Task: estimate the harmonic transition-state theory on RPBE//rev-vdW-DF2 result for the reaction Ru(acac)2(CO)2* + O* → Ru(acac)(CO)2* + CH3C(O)2CHC(CH3)O* on Ru(0001) (acac: acetylacetonate) (remark: a ligand is bound by another atom than usual; only an estimate, as no saddle converged).
Answer: log10 of the reverse rate coefficient in s⁻¹ per surface site at 300 °C, for unit coverages of the reacting species 8.4